compound	space group	case	functional	result
wurtzite SiGe	P63mc	+1.2% biaxial strain in the (0001) plane	GGA-PBEsol	strain energy per atom 3.773 meV/atom; average of the two in-plane principal stresses (tension taken as positive) 2.321 GPa
HfCoNiSi2	I-4m2	+1% uniaxial strain along [110]	PET-OMat-S (machine-learned potential)	strain energy per atom 0.942 meV/atom; uniaxial stress σ (positive in tension) 2.132 GPa
pyrochlore Bi2Sn2O7	-	uniaxial strain ε = +1% along [001]	MACE-MPA-0 (machine-learned potential)	strain energy per atom 0.863 meV/atom; uniaxial stress σ (positive in tension) 1.983 GPa
Pb6SnSe7	I4/mmm	-1% uniaxial strain along [001]	GFN1-xTB (tight binding)	strain energy per atom 2.327 meV/atom; uniaxial stress σ (positive in tension) -2.993 GPa